DFT results

[DFT-HSE06] fluorine substituting for oxygen in amorphous InGaZnO4 with a low density of 5.24 g/cm³, at an O site with original bond lengths of 1.80 and 1.87 Å (Ga–O) and 1.95 Å (Zn–O) (remark: a learned potential made the glass; not checked against measurements; one site in one model; the ion has left its site, so it's more like an interstitial near a neutral vacancy): (1-/1+) defect level below the bottom of the conduction band = -0.48 eV